First-principles data

Calculations on Gd-155 Mossbauer data on Os₂Gd₃O₁₀ (space group P-1, triclinic) with r2SCAN yield an average isomer shift relative to the SmPd₃ source of 0.58 mm/s.